DFT results

- AlN, Mn atom occupying an Al lattice site, charge +2, spin 1, about C3v symmetry, nucleus: N with 1 Mn at 1.81 Å and 3 Al at 1.97 to 1.98 Å, 1.81 Å from the atom with the most spin: r2SCAN on HSE06 geometries ¹⁴N nuclear quadrupole coupling constant 1.82 MHz, Voronoi atomic spin population ρ 0.005 electrons
- c-BN, vacancy–S defect pair (V(N)–S(N)), charge +1, spin 1/2, about Cs symmetry, nucleus: N with 4 B at 1.55 to 1.58 Å, 3.14 Å from the atom with the most spin, mean of 2 alike: r2SCAN on HSE06 geometries (remark: a lower, rearranged state exists; the sign means little, as η is near 1) ¹⁴N nuclear quadrupole coupling constant 0.66 MHz
- GaN, N–Fe defect pair (N(i)–Fe(Ga)), charge -1, spin 3/2, about Cs symmetry, nucleus: N with 3 Ga at 1.91 Å and 1 Fe at 2.10 Å, 2.1 Å from the atom with the most spin: r2SCAN on HSE06 geometries ¹⁴N nuclear quadrupole coupling constant -1.11 MHz, Voronoi atomic spin population ρ 0.082 electrons